Computed values

r2SCAN+rVV10 run on VS2 (vanadium(IV) sulfide) (space group I-4m2, #119) finished: largest atom-resolved magnetic moment = 1.03 Bohr magnetons, net magnetization = 0.22 T, magnitude of the spin polarisation P at the Fermi energy = 99 %, energy by which FM order is favored over the best competing order = 25 meV per magnetic atom
r2SCAN+rVV10 run on CuAl2SiTe6 (space group I-4, #82) finished: ΔHf = -0.28 eV/atom
DFT (r2SCAN) run on Ca2Sc2O5 (space group P-3m1, #164) finished: calculated E_gap = 3.94 eV
DFT (r2SCAN) run on Pd2HfO6 (space group Pnnm, #58) finished: mass density = 8.04 g/cm³, energy above the convex hull of competing phases = 52 meV per atom, cohesion energy = 5.03 eV/atom